Calculated properties

the aqueous equilibrium [La(H2O)9]³⁺ + Br⁻ ⇌ [LaBr(H2O)7]²⁺ + 2 H2O was studied in PBE0-D3(BJ)/SMD//B3LYP-D4 with no outer waters (remark: the same calculation in ωB97M-V/SMD missed its lab check; the method's mean absolute error on like measurements is 10.0 log units), where its binding constant expressed as log10 K at 25 °C equals 2.0. Within r2SCAN-D4/SMD//B3LYP-D4 with 12 explicit outer waters, the reaction of [Ba(H2O)9]²⁺ with HPO4²⁻ in water to give [Ba(HPO4)(H2O)7] and 2 H2O (ligand, in any protonation state: phosphate) (remark: the same calculation in ωB97M-V/SMD missed its lab check; the method's mean absolute error on like measurements is 2.9 log units) is found to have a binding constant expressed as log10 K at 25 °C of -2.4. Within ωB97M-V/SMD//B3LYP-D4 with 12 explicit outer waters, the aqueous equilibrium [Fe(H2O)6]³⁺ + C8H4O4²⁻ ⇌ [Fe(C8H4O4)(H2O)4]⁺ + 2 H2O (ligand, in any protonation state: phthalate) (remark: this method missed its lab check; the method's mean absolute error on like measurements is 2.5 log units) is found to have a binding constant expressed as log10 K at 25 °C of 7.6 and a standard reaction Gibbs energy at 25 °C of -43.4 kJ mol⁻¹. Within ωB97M-V/SMD//B3LYP-D4 with no outer waters, [Hg(C2H7NO)(H2O)3]²⁺ + C2H7NO = [Hg(C2H7NO)2]²⁺ + 3 H2O (aqueous) (ligand, in any protonation state: ethanolamine) (remark: this method missed its lab check; the method's mean absolute error on like measurements is 9.3 log units) is found to have a binding constant expressed as log10 K at 25 °C of 14.6 and a standard reaction Gibbs energy at 25 °C of -83.2 kJ mol⁻¹. [Pb(C2H3N3)(H2O)5]²⁺ + C2H3N3 = [Pb(C2H3N3)2(H2O)3]²⁺ + 2 H2O (aqueous) (ligand, in any protonation state: 1,2,4-triazole) was studied in LC-ωPBE-D3(BJ)/SMD//B3LYP-D4 with no outer waters (remark: the same calculation in ωB97M-V/SMD missed its lab check; the method's mean absolute error on like measurements is 10.4 log units), where its binding constant expressed as log10 K at 25 °C equals 0.6. Within LC-ωPBE-D3(BJ)/SMD//B3LYP-D4 with no outer waters, the complexation equilibrium [InBr(H2O)5]²⁺ + Br⁻ ⇌ [InBr2(H2O)4]⁺ + H2O in water (remark: the same calculation in ωB97M-V/SMD missed its lab check; the method's mean absolute error on like measurements is 10.4 log units) is found to have a binding constant expressed as log10 K at 25 °C of 10.8. the aqueous complexation reaction [Rh(H2O)6]³⁺ + C6H4N3⁻ = [Rh(C6H5N3)(OH)(H2O)4]²⁺ + H2O (ligand, in any protonation state: benzotriazole) was studied in r2SCAN-D4/SMD//B3LYP-D4 with no outer waters (remark: the same calculation in ωB97M-V/SMD missed its lab check; the method's mean absolute error on like measurements is 10.1 log units), where its binding constant expressed as log10 K at 25 °C equals 25.8. the binding of C3H2O4²⁻ to [Fe(C3H2O4)(H2O)4] in water to give [Fe(C3H2O4)2(H2O)2]²⁻ and 2 H2O (ligand, in any protonation state: malonate) was studied in r2SCAN-D4/SMD//B3LYP-D4 with 12 explicit outer waters (remark: the same calculation in ωB97M-V/SMD missed its lab check; the method's mean absolute error on like measurements is 2.9 log units), where its binding constant expressed as log10 K at 25 °C equals 5.0. the aqueous equilibrium [Au(H2O)2]⁺ + C10H12N2O8⁴⁻ ⇌ [Au(C10H13N2O8)(OH)]³⁻ + H2O (ligand, in any protonation state: ethylenediaminetetraacetate) was studied in ωB97M-V/SMD//B3LYP-D4 with 12 explicit outer waters (remark: this method missed its lab check; the method's mean absolute error on like measurements is 2.5 log units), where its binding constant expressed as log10 K at 25 °C equals 13.8 and its standard reaction Gibbs energy at 25 °C equals -78.8 kJ mol⁻¹. the aqueous complexation reaction [Ce(H2O)8]³⁺ + C5H8NO2⁻ = [Ce(C5H8NO2)(H2O)7]²⁺ + H2O (ligand, in any protonation state: L-prolinate) was studied in ωB97M-V/SMD//B3LYP-D4 with no outer waters (remark: this method missed its lab check; the method's mean absolute error on like measurements is 9.3 log units), where its binding constant expressed as log10 K at 25 °C equals 8.0 and its standard reaction Gibbs energy at 25 °C equals -45.6 kJ mol⁻¹. the aqueous equilibrium [HfCl3(H2O)4]⁺ + Cl⁻ ⇌ [HfCl4(H2O)2] + 2 H2O was studied in DLPNO-CCSD(T)/CBS//B3LYP-D4 plus ωB97M-V/SMD solvation with no outer waters (remark: the same calculation in ωB97M-V/SMD missed its lab check; the method's mean absolute error on like measurements is 9.5 log units), where its binding constant expressed as log10 K at 25 °C equals 11.1. Within ωB97M-V/SMD//B3LYP-D4 with 12 explicit outer waters, the aqueous equilibrium [Ga(C2O4)2(H2O)2]⁻ + C2O4²⁻ ⇌ [Ga(C2O4)3]³⁻ + 2 H2O (ligand, in any protonation state: oxalate) (remark: this method missed its lab check; the method's mean absolute error on like measurements is 2.5 log units) is found to have a binding constant expressed as log10 K at 25 °C of 4.7 and a standard reaction Gibbs energy at 25 °C of -26.9 kJ mol⁻¹.